AM05 run on Nb5As4 (I4/m) finished: density of states within about 0.2 eV of the Fermi energy = 0.392 states/eV per atom